At the HSE06 level, BeZn4S5(11-20) surface (space group R3m) (7.4-Å-thick slab) shows a mean distance to the nearest neighbour of 2.216 Å, a distance between the film's outermost nuclei of 6.075 Å and a shortest distance between two atoms of 2.017 Å.